formula & case & theory & remark & In Bader charge [e] & summed ligand Bader charge [e] & Δz(In), outward positive [angstrom] & minimum In-surface bond length [angstrom] & CN of In to the surface (remaining bonds, excluding ligands) \\
\hline
F-covered bixbyite In$_2$O$_3$(111) with 3.4 F atoms per nm² & top In atom (originally bonded to 3 O and 3 F) carrying 2 dmae (the surface has 2 F fewer; dmae = 2-dimethylaminoethoxide), 1.78 nm^2 surface supercell & r2SCAN+rVV10 & a state may be metastable; crowded by its periodic images & 1.99 & -1.20 & 0.05 & 2.10 & 4 \\